{"formula": "mercury(II) iodide nitrate (Hg(NO3)I)", "sg": "No. 62", "xc": "r2SCAN+D4", "density [g/cm³]": 5.27, "energy above competing phases [meV/atom]": -16}
{"formula": "Ta4CoBe", "sg": "No. 124", "xc": "DFT (r2SCAN)", "density [g/cm³]": 14.52, "energy above competing phases [meV/atom]": 27, "cohesive energy [eV/atom]": 6.88, "states at Fermi level [per eV per atom]": 0.85}
{"formula": "ScInS3", "sg": "No. 36", "xc": "DFT (r2SCAN)", "density [g/cm³]": 3.53, "energy above competing phases [meV/atom]": 45, "cohesive energy [eV/atom]": 4.49}
{"formula": "DySnSbO6", "sg": "No. 149", "xc": "DFT (r2SCAN)", "density [g/cm³]": 7.04, "energy above competing phases [meV/atom]": 26}
{"formula": "TaPd2", "sg": "No. 71", "xc": "DFT (r2SCAN)", "density [g/cm³]": 14.03, "energy above competing phases [meV/atom]": -11, "cohesive energy [eV/atom]": 5.84, "states at Fermi level [per eV per atom]": 0.57}
{"formula": "Sr23MgHf4O32", "sg": "No. 65", "xc": "DFT (r2SCAN)", "density [g/cm³]": 5.29, "energy above competing phases [meV/atom]": 52, "cohesive energy [eV/atom]": 5.80}
{"formula": "Cs3Mg2Cl7", "sg": "No. 139", "xc": "r2SCAN+rVV10", "density [g/cm³]": 3.37, "energy above competing phases [meV/atom]": 5, "cohesive energy [eV/atom]": 3.61}
{"formula": "BaRh2Bi2", "sg": "No. 11", "xc": "r2SCAN+rVV10", "density [g/cm³]": 10.23, "energy above competing phases [meV/atom]": 16, "cohesive energy [eV/atom]": 4.32, "states at Fermi level [per eV per atom]": 0.55}